Compound & Space group & Case & Theory & Remark & Energy of cleavage [J/m²] \\
\hline
Bi2S2Te & R-3m & atomically thin sheet, 1 layer & HSE06+D3 & - & 0.2 \\
NbMoS2Se2 & Cm & atomically thin sheet, 1 layer & rVV10 & - & 0.5 \\
Pd2Te2SeS & P3m1 & atomically thin sheet, 3 layers & r2SCAN+D3(BJ) & - & 0.9 \\
CoSb2O3Br2 & P-1 & sheet, 2 layers & rVV10 & not the ground state & 0.3 \\
Sn2PtS6 & C2/m & atomically thin sheet, 1 layer & r2SCAN+D3(BJ) & - & 0.3 \\
NiPSe3 & C2/m & atomically thin sheet, 1 layer & rVV10 & not the ground state & 0.4 \\
Hf2TiSe6 & P-31m & atomically thin sheet, 2 layers & HSE06+D3 & - & 0.3 \\
YZnPS & R-3m & atomically thin sheet, 1 layer & r2SCAN+D3(BJ)-ATM & - & 0.2 \\